Simulation summary

Calculations on Hf₂Te₃ in R3m with r2SCAN+rVV10 yield an intraband plasma frequency for b-axis polarisation of 1.92 eV, an ω_p,c of 0.17 eV and a maximum plasma frequency over all directions of 1.92 eV.

With r2SCAN+rVV10, we obtain for Ca3BiTe2 in P-3m1 an intraband plasma frequency for b-axis polarisation of 3.11 eV, an ω_p,c of 0.14 eV and a maximum plasma frequency over all directions of 3.11 eV.

With r2SCAN+rVV10, we obtain for W₃KTe₃ in P6₃/m an intraband plasma frequency for b-axis polarisation of 0.16 eV, an ω_p,c of 2.94 eV, a ħω_p (max) of 2.94 eV and a plasma frequency ratio (largest/intermediate) of 9.8.